DFT results

(11-20)-oriented rhombohedral ordered NaSn0.5Ge0.5I1.5Br1.5 surface (R3, rhombohedral) / r2SCAN+rVV10 / surface energy 0.23 J/m2
(051)-oriented orthorhombic Cs3AuBr surface (Ama2, orthorhombic) / r2SCAN+rVV10 / surface energy 0.19 J/m2
(110)-oriented tetragonal BaLa2Se2F4 surface (I4/mmm, tetragonal) / r²SCAN (remark: may be polar) / surface energy 1.19 J/m2
SiI2 (R-3m), (01-18) surface / r2SCAN+D4 (remark: perhaps lowered by a distortion) / surface energy 0.15 J/m2
(101)-oriented tetragonal Sc2Ni2SnTe surface (P-4m2, tetragonal), treated as non-magnetic / r2SCAN+rVV10 (remark: may be polar) / surface energy 1.67 J/m2
Cd3ZnSe4 (P-43m), (100) surface / r2SCAN+rVV10 / surface energy 0.61 J/m2
(02-1)-oriented triclinic TiSnF6 surface (P1, triclinic) / r²SCAN (remark: perhaps lowered by a distortion) / surface energy 0.16 J/m2
(311)-oriented monoclinic Li2Ti5N7 surface (C2/m, monoclinic) / r²SCAN / surface energy 1.27 J/m2
(112)-oriented tetragonal MgHf9Ga2Sb4 surface (I-42m, tetragonal) / r2SCAN+rVV10 / surface energy 1.78 J/m2
(11-1)-oriented monoclinic Bi2GaO5 surface (C2/c, monoclinic) / r²SCAN / surface energy 0.59 J/m2
(010)-oriented monoclinic LaNdRhIrO6 surface (Cm, monoclinic) / r²SCAN / surface energy 1.58 J/m2
(11-20)-oriented rhombohedral ordered NaSnBr1.5Cl1.5 surface (R3, rhombohedral) / r2SCAN+rVV10 / surface energy 0.22 J/m2
(001)-oriented tetragonal LiBaAgSiTe4 surface (I-4, tetragonal) / r2SCAN+rVV10 / surface energy 0.45 J/m2
(130)-oriented filled Re3B-type V3PN surface / PBEsol / surface energy 1.43 J/m2
(010)-oriented orthorhombic ScBr2Cl surface (Immm, orthorhombic) / r2SCAN+rVV10 / surface energy 0.11 J/m2
(110)-oriented cubic CaNbPd6 surface (Fm-3m, cubic) / PBEsol / surface energy 1.81 J/m2